Calculated properties

- W (Im3̄m, no. 229), foreign Mn atom on the (110) crystal face, unreconstructed vicinal (5 4 1̄) surface, steps along [11̄1], terrace width 11.6 Å, one Mn per 8.2 Å of step length, Mn substituting for a step-edge W atom: RPBE on rescaled PBEsol geometries magnetic moment of Mn 2.6 μB